Computed values

formula & case & theory & remark & net spin on all the Hf atoms [electrons] & net spin on all the O atoms [electrons] & net spin on all the Si atoms [electrons] \\
\hline
monoclinic hafnium dioxide & O interstitial neighboring substitutional Si on the Hf site, defect charge -1, electron spin 1/2, point symmetry ~C1 & hybrid DFT (HSE06) & this charge is never the stable one & -0.02 & 1.01 & 0.01 \\